H2S/a-SiO2 with 4.1 surface Si-CH3 groups per nm², coverage 0.69 per nm², intact | r2SCAN+rVV10 (remark: one small patch, and a learned potential made the glass) | shortest nonbonded distance from adsorbate H to surface O: 2.45 Å | largest change in S-H bond length on adsorption: 0.004 Å
adsorbed H2 on hydroxylated alpha-Al2O3(0001), 15.3 bridging OH/nm², coverage 0.73 per nm², intact | r2SCAN+rVV10 | shortest nonbonded distance from adsorbate H to surface O: 2.49 Å | largest change in H-H bond length on adsorption: 0.006 Å